Formula; System; Theory; Remark; Equilibrium charge state over the entire bandgap of amorphous InGaZnO4 [e]
substitutional Y on an Al site near the amorphous Al2O3/amorphous InGaZnO4 interface; 0.5 Å into the amorphous InGaZnO4 from interface 2, at a site bonded to 4 O; TASK; "one site in one model; shallow levels aren't counted; includes a wider rearrangement of the stack"; 0.00
W on Ga's site near the interface of amorphous SiO2 on amorphous InGaZnO4 (model 2); 1.8 Å into the amorphous InGaZnO4 from interface 1; TASK; "one site in one model; shallow levels aren't counted; includes a wider rearrangement of the stack"; 3